According to r2SCAN meta-GGA, a Cl substitutional on Te (Cl_{Te}) in sphalerite ZnTe (charge +1, C3v symmetry, atom: the defect's Cl, with 3 Zn as neighbours) has an Einstein wavenumber ν̃_E in the stiffest direction with the remaining atoms held fixed of 125 1/cm, an Einstein-oscillator wavenumber ν̃_E for one atom vibrating along its second-stiffest axis in an otherwise rigid lattice of 124 1/cm, a ν̃_E (softest axis, all other atoms fixed) of 107 1/cm and an Einstein frequency along the stiffest axis (all other atoms fixed, 64-site supercell, single k-point) of 132 1/cm.